Computed values

compound, system, theory, remark, result
dehydrated amorphous SiO2 surface exposing strained silicon atoms and bearing 1.4 free OH groups per square nanometer, "N atom (bonded to 2 C and Si, and to Si of the surface) of intact adsorbed SiH(NMe2)3, adsorbed at an areal density of 0.69/nm²", HSE06 ΔSCF on r2SCAN+rVV10 geometries, "its lab check passed, but had no case like this; one small patch, and a learned potential made the glass; the surface is metastable, as it has a lower form; at best metastable, as a reacted form is lower", BE(N 1s) relative to E_vac of the surface prior to adsorption (single-line experimental calibration) 406.30 eV
monoclinic HfO2(010) sandwiched between TiN(001) electrodes, N atom (bonded to 1 N at 1.40 Å and 4 Ti at 1.99 to 2.15 Å; 2.4 Å from the defect's centre; 0.4 Å into the electrode from the electrode's outer plane) at interstitial F (2.3 Å into the electrode from the electrode's outer plane) in a stack, LAK ΔSCF on r2SCAN geometries, "atoms' shifts narrowly missed their lab check; one small model of the interface; the stack has a lower, rebuilt form; includes a wider rearrangement of the stack; atoms move off their sites", "N 1s BE (vs. EF, calibrated to one measured line) 397.98 eV; ΔBE of N 1s (reference: mean line inside the electrode, defect absent) 1.01 eV"
bare β-Si3N4(0001), "N atom (bonded to 2 C and Zr, and to Si of the surface; one of 3 alike) of intact adsorbed Zr(NEtMe)4, coverage 0.67 per nm²", r2SCAN ΔSCF on r2SCAN+rVV10 geometries, "its lab check passed, but had no case like this; the surface is metastable, as it has a lower form; partly dissociated, with a bond stretched by over 18%", "BE(N 1s) relative to E_vac of the surface prior to adsorption (single-line experimental calibration) 404.51 eV; N 1s core-level shift with respect to the substrate line 1.87 eV; N 1s core-level shift excluding final-state screening, relative to the same line of the substrate 1.78 eV; final-state contribution to the N 1s core-level shift relative to the substrate peak 0.09 eV"
hydroxylated α-Al2O3(0001) surface with 15.3 bridging OH groups per nm², "N atom (in a molecule with no bond to the surface; bonded to H, C and Si; accepting an H bond from O) of intact adsorbed SiH2(NHtBu)2, adsorbed at an areal density of 0.73/nm²", r2SCAN ΔSCF on r2SCAN+rVV10 geometries, "its lab check passed, but had no case like this", BE(N 1s) relative to E_vac of the surface prior to adsorption (single-line experimental calibration) 402.89 eV
bare TiN(100), "surface N atom (bonded to 5 Ti, and to Si of the adsorbate; 0.3 Å above the adsorbate-free surface's top heavy atom) beside intact adsorbed Si(nPr)(OMe)3, coverage 0.56 per nm²", r2SCAN ΔSCF on r2SCAN+rVV10 geometries, "its lab check passed, but had no case like this", "N 1s binding energy (referenced to the Fermi level, calibrated to one measured line) 397.26 eV; N 1s core-level shift with respect to the substrate line 0.04 eV; N 1s core-level shift excluding final-state screening, relative to the same line of the substrate -0.24 eV; final-state contribution to the N 1s core-level shift relative to the substrate peak 0.28 eV"
"dimer-reconstructed Si0.5Ge0.5(100) bearing OH on Si and H on Ge in all dimers, in an alternating left-right pattern along the row", "N atom (bonded to 2 C and Hf; one of 3 alike) of intact adsorbed Hf(NMe2)4, adsorbed at an areal density of 0.82/nm²", HSE06 ΔSCF on r2SCAN+rVV10 geometries, "its lab check passed, but had no case like this; one random arrangement of the alloy; at best metastable, as a reacted form is lower", BE(N 1s) relative to E_vac of the surface prior to adsorption (single-line experimental calibration) 402.39 eV
bare GaN(10-10), "surface N atom (bonded to 3 Ga, and to O of the adsorbate; 0.1 Å below the adsorbate-free surface's top heavy atom) beside intact adsorbed O2, coverage 1.01 per nm²", r2SCAN ΔSCF on r2SCAN+rVV10 geometries, "its lab check passed, but had no case like this", "BE(N 1s) relative to E_vac of the surface prior to adsorption (single-line experimental calibration) 403.20 eV; N 1s core-level shift with respect to the substrate line 1.41 eV; N 1s core-level shift excluding final-state screening, relative to the same line of the substrate 0.87 eV; final-state contribution to the N 1s core-level shift relative to the substrate peak 0.54 eV"
clean anatase TiO2(101), "N atom (bonded to 2 C, and to Ti of the surface) of intact adsorbed pyridine, adsorbed at an areal density of 0.86/nm²", PBEsol ΔSCF on r2SCAN+rVV10 geometries, -, BE(N 1s) relative to E_vac of the surface prior to adsorption (single-line experimental calibration) 405.18 eV
bare Al(111) surface, "N atom (bonded to O, and to 3 Al of the surface) of intact adsorbed NO, adsorbed at an areal density of 0.91/nm²", RPBE ΔSCF on r2SCAN+rVV10 geometries, "its lab check passed, but had no case like this; at best metastable, as a reacted form is lower", "N 1s binding energy (referenced to the Fermi level, calibrated to one measured line) 397.55 eV"
hydroxylated monoclinic HfO2 (-111) facet with 2.3 terminal OH and 2.3 μ-OH groups per nm², "N atom (in C12H30N4W; bonded to C and W, and to Hf of the surface) of reacted W(NtBu)2(NMe2)2 (turned into C12H31N4OW (with OH from the slab, on Hf and O)), adsorbed at an areal density of 0.57/nm²", PBEsol ΔSCF on r2SCAN+rVV10 geometries, "its lab check passed, but had no case like this; other products may be lower", BE(N 1s) relative to E_vac of the surface prior to adsorption (single-line experimental calibration) 401.97 eV
"bare, distorted (100) surface of cubic TaN", "surface N atom (bonded to 4 Ta, and to Si of the adsorbate; 0.2 Å above the adsorbate-free surface's top heavy atom) beside intact adsorbed SiH(NMe2)3, adsorbed at an areal density of 0.65/nm²", r2SCAN ΔSCF on r2SCAN+rVV10 geometries, "its lab check passed, but had no case like this; the thin slab distorts; the surface is metastable, as it has a lower form; the slab is probably too thin, so it may be 0.4 eV off", "N 1s binding energy (referenced to the Fermi level, calibrated to one measured line) 398.06 eV; N 1s core-level shift with respect to the substrate line -0.37 eV; N 1s core-level shift excluding final-state screening, relative to the same line of the substrate -0.63 eV; final-state contribution to the N 1s core-level shift relative to the substrate peak 0.26 eV"
OH-terminated AlN(0001) with H2O replacing OH on one in four of the top Al atoms, "N atom (bonded to 2 C and Hf; accepting an H bond from O; one of 3 alike) of intact adsorbed Hf(NMe2)4, adsorbed at an areal density of 1.00/nm²", HSE06 ΔSCF on r2SCAN+rVV10 geometries, "its lab check passed, but had no case like this; the slab has an unscreened polarization field; the surface is metastable, as it has a lower form; the slab's own field lowers the top's lines by roughly 0.55 eV against the substrate's; at best metastable, as a reacted form is lower", BE(N 1s) relative to E_vac of the surface prior to adsorption (single-line experimental calibration) 402.64 eV; N 1s core-level shift with respect to the substrate line 0.74 eV
"Ge(100)-(2×1), with one SH and one H on each dimer, and every SH on the same side of the row", "N atom (in C6H18HfN3; bonded to 2 C and Hf; one of 3 alike) of the adsorbed product of the step S-H* + Hf(NMe2)4 → S-Hf(NMe2)3* + HNMe2, coverage 0.78 per nm²", r2SCAN ΔSCF on r2SCAN+rVV10 geometries, "its lab check passed, but had no case like this; the product may have lower forms", BE(N 1s) relative to E_vac of the surface prior to adsorption (single-line experimental calibration) 402.91 eV
bare W(110), "N atom (in NH2; bonded to 2 H, and to 2 W of the surface) of the adsorbed product of the step NH3 → NH2* + H* (NH3 dissociates at a bond to H), coverage 0.88 per nm²", r2SCAN ΔSCF on r2SCAN+rVV10 geometries, "its lab check passed, but had no case like this; the product may have lower forms", "N 1s binding energy (referenced to the Fermi level, calibrated to one measured line) 398.21 eV"